Computed values

Calculations on the recoil ejection of Hf from the surface of monoclinic HfO2(-111) with a hydroxylated surface of 2.3 μ1-OH and 2.3 bridging OH per nm², in which 3.1 OH per nm² were replaced by F (kick along the outward normal to Hf, 6 Hf-O and 1 Hf-F bonds to the surface, 2.01 Å below the highest atom, 1.31 nm² cell at 0 K) with DFT (r2SCAN) yield a mean Hf–O anchoring bond length, pre-kick of 2.13 angstrom, a pre-recoil Hf–F bond distance between the kicked species and the surface of 2.54 angstrom, a Bader partial charge on the recoil hafnium atom before it is kicked of 2.67 e, a mean Bader charge on the bonded F neighbors before the kick of -0.78 e and a mean Bader charge on the bonded O neighbors before the kick of -1.31 e.